Simulation summary

Q: What does r2SCAN+D3(BJ) give for H₂Cd₂O₃ (P3̄m1)?
A: The E_form is -1.16 eV atom⁻¹.